[r2SCAN meta-GGA] Si(001)/Si4O5N2 interface, Si dangling bond (backed by three Si, a centre of the Pb family) near the interface, 0.9 Å into the Si from interface 1, total charge -1, reaction: Si-H + H in a bond of the channel → bare Si + H2 (remark: one path at one site in one model; the bonds that change differ from those named; the same calculation in HSE06 missed its lab check): energy of the initial state relative to the neutral dangling bond alone, H2 in the gas and an electron at the conduction edge of Si = 0.22 eV, energy of the transition state relative to the neutral dangling bond alone, H2 in the gas and an electron at the conduction edge of Si = 0.86 eV, energy of the final state relative to the neutral dangling bond alone, H2 in the gas and an electron at the conduction edge of Si = 0.64 eV